{"formula": "amorphous Ga-Zn-O with Ga:Zn = 1:2", "case": "Ga atom (bonded to 4 O; 3.30 Å from the defect) at an O vacancy (charge 0; the missing O was bonded to 1 Ga and 3 Zn; nearest metals Zn at 1.7 Å, Zn at 1.8 Å, Zn at 1.9 Å, Ga at 3.0 Å and Zn at 3.2 Å)", "xc": "HSE06 on r²SCAN geometries", "remark": "such values missed their lab check; a learned potential made the glass; includes a lasting rearrangement of the glass", "quadrupole coupling C_Q of ⁷¹Ga [MHz]": -10.2}
{"formula": "amorphous In-Ga-Zn oxide (In:Ga:Zn = 1:3:2)", "case": "In atom (bonded to 6 O; 3.80 Å from the defect) at an O vacancy (charge +2; the missing O was bonded to 1 In, 2 Ga and 1 Zn; nearest metals In at 2.0 Å, Ga at 2.3 Å, Zn at 2.4 Å, Ga at 2.4 Å and In at 2.7 Å)", "xc": "DFT-r2SCAN", "remark": "not checked against measurements; a learned potential made the glass; includes a lasting rearrangement of the glass; without the cell's charged background, about 0.2 eV higher per unit of positive charge; with the core hole its sign may differ", "initial-state In 1s binding-energy shift (relative to its element's mean in the defect-free film) [eV]": 0.07, "initial-state In 1s binding-energy shift (relative to the same atom without the defect) [eV]": 0.20}
{"formula": "reaction Ir(C2H4)2(Cp)* → Ir(C2H4)2* + (Cp)* on Ir(111) precovered with 5.6 NH per nm²", "case": "A = 1.61 nm²", "xc": "harmonic transition-state theory on optB88-vdW//rev-vdW-DF2", "remark": "the same calculation in rev-vdW-DF2 missed its lab check on clean surfaces' barriers; counts from the reactant's rearranged layer; the search may have missed a lower arrangement of the layer; a lower path, on which other bonds change too, may exist; the saddle is mainly another motion than the bond's breaking; may be too fast, as any rise to the separated fragments isn't counted", "log10 of the reaction probability per collision from the gas (300 °C, if the layer doesn't block it)": -11.3}
{"formula": "gallium mononitride", "case": "In-Fe pair (In_Ga–Fe_Ga), overall spin moment 5 μB when the defect charge is 0, 4 μB when it is -1, metastable arrangement when it is -1", "xc": "HISS", "remark": "this method missed its lab check", "transition level above valence band (0/-1) [eV]": 2.79, "transition level below conduction band (0/-1) [eV]": 1.27}